α-elemental chromium(110) surface, 10.1 Å film / PBE (remark: doubtful) / density of states within about 0.2 eV of the Fermi level: 0.974 states/eV per atom
hcp elemental cadmium(0001) surface (P6_3/mmc), 10.6 Å film / PBEsol (remark: doubtful) / density of states within about 0.2 eV of the Fermi level: 0.239 states/eV per atom
delafossite PdCoO2(11-20) surface (R-3m), 8.4 Å film / r2SCAN / density of states within about 0.2 eV of the Fermi level: 0.276 states/eV per atom
WC-type molybdenum monophosphide / PBE / density of states within about 0.2 eV of the Fermi level: 0.376 states/eV per atom / mean Fermi velocity: 6.399 10⁵ m/s